an extra Co atom in amorphous GeO2, charge +1, Fermi level at mid-gap, mean over cells' lowest sites
functional: DD-PBE0 on r2SCAN geometries
remark: not checked against measurements; a learned potential made the glass
solution energy (against a free Co atom): -3.45 eV

Na2Si2O5 glass, reaction Na-O + NH3 → Na-NH2 + H-O of one molecule with one Na-O bond, at one 2.27 Å bond picked for a low transition state, with the attacked Na bonded to 4 O, and the leaving O to 1 Si and 3 Na at angles of 88°, 120° and 139° to the bond, before the molecule comes
functional: r2SCAN+rVV10
remark: a learned potential made the glass
Bader charge of the attacked Na: 0.89 e
Bader charge of the leaving O: -1.63 e

α-cristobalite SiO2(101) with 4.9 single silanols per nm², band of the C-C stretch of CH3 bonded to C (the lower in wavenumber of 2 such; one mode per cell) at the reacting site after the step O-H* + Ru(EtCp)(dmpd) → O-Ru(dmpd)* + EtCpH (dmpd = 2,4-dimethylpentadienyl), 1.6 nm² cell
functional: rev-vdW-DF2
remark: the product may have lower forms
mean length of the stretching bonds: 1.507 Å

CNTi2 (I41/amd, #141), vacancy-mediated platinum diffusion on the titanium sublattice, an ordered alloy
functional: PBEsol on r2SCAN geometries
remark: not checked against measurements; activation energies built on it missed their lab check
migration barrier (in all three dimensions): 3.92 eV
top of the highest hop in which the guest moves (above the lowest guest-vacancy pair): 1.94 eV

stibnite antimony trisulfide (Pnma, #62), As_{S}, on the 4c site with 3 Sb neighbours at a mean 2.72 Å
functional: r2SCAN+rVV10 with HSE06 band edges
remark: this method missed its lab check on levels
zero phonon line (electron capture at charge 0): 1.62 eV
relaxation energy (electron capture at charge 0): 0.32 eV
mean phonon energy (electron capture at charge 0): 20 meV
lower bound on the Huang Rhys factor (electron capture at charge 0): 15.9
classical barrier to nonradiative capture (electron capture at charge 0): 1.35 eV
emission width at 300 K (electron capture at charge 0): 0.31 eV

ordered Mg0.125Zn0.875Se (F-43m, #216), Ag_{Mg}, an ordered alloy, in the growth that favours it most, with chemical potentials relative to the elements of -0.18 eV for Ag and -2.9 eV for Mg
functional: r2SCAN with HSE06 band edges + a polaron self-interaction correction
remark: not checked against measurements
formation energy with Fermi level at valence band top (charge 0): 0.71 eV

hydroxylated anatase TiO2(001), with 4.7 terminal OH per nm², reaction O-H* + O-TiF3* → (O)2TiF2* + HF (later ligand exchange; following O-H* + TiF4 → O-TiF3* + HF; the grafted Ti is bonded to one O and one OH of the surface), 1.28 nm² cell
functional: transition-state theory on r2SCAN+rVV10
remark: this method missed its lab check on barriers; the products lie above the transition state
log10 of the rate constant of crossing the barrier in s⁻¹ (100 °C): 5.0
log10 of the rate constant of crossing the barrier in s⁻¹ (200 °C): 6.7
log10 of the rate constant of crossing the barrier in s⁻¹ (300 °C): 7.8
log10 of the rate constant of crossing the barrier in s⁻¹ (400 °C): 8.6

A-type lanthanum oxide, Ge_{La}–Y_{La} pair, charge -3
functional: r2SCAN
remark: such values missed their lab check
initial-state O 1s binding-energy shift from the perfect crystal (one atom 1.2 Å from the defect's centre): -0.75 eV
initial-state O 1s binding-energy shift from the perfect crystal (one atom 2.3 Å from the defect's centre): -0.61 eV
initial-state O 1s binding-energy shift from the perfect crystal (one atom 3.1 Å from the defect's centre): -0.39 eV
initial-state O 1s binding-energy shift from the perfect crystal (one atom 3.2 Å from the defect's centre): 0.42 eV
initial-state O 1s binding-energy shift from the perfect crystal (one atom 3.4 Å from the defect's centre, the lower in value of 2 sorts there): -0.43 eV
initial-state O 1s binding-energy shift from the perfect crystal (one atom 3.4 Å from the defect's centre, the higher in value of 2 sorts there): -0.36 eV

Co (P63/mmc), step along [0001] on the (10-10) surface, unreconstructed, terrace ending in a close pair of planes, one layer high, from the vicinal (6-1-50) surface with terraces 13.5 Å wide, second lowest-energy edge termination in PBEsol, whose least coordinated atom is Co with 5 neighbours
functional: LDA on rescaled PBEsol geometries
remark: the same calculation in r2SCAN+rVV10 missed its lab check
step formation energy per period: 1170 meV
step formation energy per length: 298.6 meV/Å

wurtzite GaN (P63mc), Ir on Ga's site, charge 0, spin 1, about Cs symmetry, nucleus: Ga with 4 N at 1.94 to 1.97 Å, 3.26 Å from the atom with the most spin
functional: r2SCAN on HSE06 geometries
quadrupole coupling eQVzz/h of ⁶⁹Ga: 6.70 MHz
net spin on the atom (in its Voronoi cell): 0.005 electrons

amorphous In-Zn mixed oxide with a molar In-to-Zn ratio of 5:1, In atom (bonded to 6 O; to 5 O without the defect; 3.50 Å from the defect) at interstitial H (charge -1; as a hydroxyl; nearest metals Zn at 2.2 Å, In at 2.4 Å, In at 2.5 Å, In at 2.7 Å and In at 3.1 Å)
functional: HSE06 on r2SCAN geometries
remark: such values missed their lab check, which had only other elements; a learned potential made the glass; the structure isn't a minimum in HSE06; it may ionize in a larger cell; metals trap two of the electrons, and in HSE06 such forms are almost never as stable as charge +1; includes a lasting rearrangement of the glass
quadrupole coupling C_Q of ¹¹⁵In: -265 MHz

gaseous WO2(OH), name: hydroxodioxotungsten
functional: binary-encounter-Bethe (BEB) theory on G0W0 levels//ωB97X-D3(BJ)
remark: not checked against measurements
total electron-impact ionization cross section at 70 eV: 9.55 Å²
total electron-impact ionization cross section at 100 eV: 9.69 Å²
total electron-impact ionization cross section at 200 eV: 8.24 Å²
total electron-impact ionization cross section at 500 eV: 5.12 Å²
total electron-impact ionization cross section at 1000 eV: 3.18 Å²

polar orthorhombic (Pca21) Hf0.5Zr0.5O2 with Ba on 3.12% of the cation sites and Ta on 6.25% of the cation sites, stress-free, one quasi-random Zr15Hf14Ta2BaO64 cell, uniform polarization reversal with the polar and spacer layers swapping roles
functional: HSE06 on r2SCAN+rVV10 geometries
computed band gap (at the transition state): 5.4 eV

non-polar orthorhombic (Pbcn) Hf0.5Zr0.5O2 with Sc on 6.25% of the cation sites and H on 3.12% of the anion sites, stress-free, one quasi-random Hf15Zr15Sc2O62H2 cell
functional: r2SCAN
remark: not checked against measurements
energy relative to the polar Pca21 phase: 61.7 meV per formula unit

W(110)/m-HfO2(010)/W(110) stack with 5.6 extra O atoms per nm², O atom (bonded to 1 W at 1.96 Å and 2 Hf at 2.04 to 2.36 Å; 2.4 Å from the defect's centre; 2.2 Å into the monoclinic HfO2(010) from the electrode's outer plane) at interstitial O (1.3 Å outside the electrode's outer plane) in a stack
functional: r2SCAN
remark: one small model of the interface
Bader charge of O (ground state): -1.24 e
gain of electrons on the atom with a core hole (in the bands within about 1 eV of the Fermi level): 0.00

vapor-phase conversion of CoCl2 into CoH(OH)Cl2 via H2O oxidative addition
functional: transition-state theory with Eckart tunneling on CCSD(T)//ωB97X-D3(BJ)
remark: the same calculation in ωB97M-V missed its lab check on rates; a large T1 diagnostic; needs a change of spin, so may be far slower; may be far slower at low pressure; a path in another spin may be far faster; its basis overbinds saddles with such heavy atoms, so the barrier is probably too low
log10 of the rate constant in cm³ molecule⁻¹ s⁻¹ (100 °C, doublet path, high-pressure limit): -44.0
log10 of the rate constant in cm³ molecule⁻¹ s⁻¹ (200 °C, doublet path, high-pressure limit): -37.3
log10 of the rate constant in cm³ molecule⁻¹ s⁻¹ (300 °C, doublet path, high-pressure limit): -32.9
log10 of the rate constant in cm³ molecule⁻¹ s⁻¹ (400 °C, doublet path, high-pressure limit): -29.7